Simulation summary

DFT (PBEsol) predicts that Ag7Al (space group Pmmm, #47) has a lowest zone-centre optic mode frequency (negative when imaginary) of 53.73 cm⁻¹. HSE06 hybrid DFT gives CuMg5 (space group P4/mmm, #123) a calculated band-gap energy of 0.0 eV.